First-principles data

compound  symmetry  system  functional  remark  result
Ti₆InAlC₂  P4/mmm, #123  strained +4.5% in shear between [001] and [100]  PBE  -  D(E) averaged from about 0.2 eV below to about 0.2 eV above EF 0.644 states/eV per atom
PtNiGe₃  P3m1, #156  -  PBE  -  D(E) averaged from about 0.2 eV below to about 0.2 eV above EF 0.483 states/eV per atom
MnFeNi  Imm2, #44  -  TPSS  doubtful: the average over energy may be far from the value at the Fermi level itself, and can even change the other way  D(E) averaged from about 0.2 eV below to about 0.2 eV above EF 1.456 states/eV per atom
Cd3BiNAs2  P-6m2  at 4.5 GPa  r2SCAN  -  D(E) averaged from about 0.2 eV below to about 0.2 eV above EF 0.156 states/eV per atom
LaAgPbSb  P4/nmm, #129  +4.5% biaxial (110) strain at constant perpendicular cell length  PBE  -  D(E) averaged from about 0.2 eV below to about 0.2 eV above EF 0.644 states/eV per atom; E(ε) − E(0) 36.89 meV atom⁻¹; average in-plane stress (tensile positive) 4.242 GPa
Sr₂IrO₄  I4/mmm, #139  -  LDA  -  D(E) averaged from about 0.2 eV below to about 0.2 eV above EF 0.552 states/eV per atom
MoSbF  P6̄m2, #187  -  LDA  -  D(E) averaged from about 0.2 eV below to about 0.2 eV above EF 0.887 states/eV per atom; spin polarization P close to the Fermi level 36.07 %; max. atomic spin moment ms 1.346 Bohr magnetons
CuPd₂AuSn₂  P3̄m1, #164  -  PBE  -  D(E) averaged from about 0.2 eV below to about 0.2 eV above EF 0.290 states/eV per atom
MnPtNi₂  Cmmm, #65  -  RPBE  not the ground state  D(E) averaged from about 0.2 eV below to about 0.2 eV above EF 0.817 states/eV per atom; ⟨vF⟩ 3.485 10⁵ m/s; spin polarization P close to the Fermi level -9.11 %; max. atomic spin moment ms 3.475 Bohr magnetons
Mo₂Ga₃  P4/m, #83  -  PBEsol  -  D(E) averaged from about 0.2 eV below to about 0.2 eV above EF 0.597 states/eV per atom
Sr2TiNbO6  P4/mmm  +3% biaxial strain in the (001) plane  WC  -  D(E) averaged from about 0.2 eV below to about 0.2 eV above EF 0.227 states/eV per atom
MnVCS  P3m1, #156  biaxially strained by +2.4% in the (0001) plane  PBE  -  D(E) averaged from about 0.2 eV below to about 0.2 eV above EF 0.666 states/eV per atom; spin polarization P close to the Fermi level -22.93 %; max. atomic spin moment ms 2.314 Bohr magnetons